| crystal | space group | functional | calculated energy band gap [eV] |
|---|---|---|---|
| NaMg6Hf11Cd3ZnB30 | P31m | DFT (r2SCAN) | 0.00 |